First-principles data

SevenNet-0 (machine-learned potential) gives Ba2ZrPbO6 [P4/mmm, tetragonal] a BaZrO3–BaPbO3 mixing energy (Pm-3m endmembers as reference) of -1.597 meV per atom.